When tetragonal ZrPbO$_4$ [I-4m2] is calculated with revTPSS (remark: doubtful: it includes the strain energy of another functional's geometry), the energy of mixing from PbO2 and ZrO2 in the I41/amd structure is 26.39 meV/atom.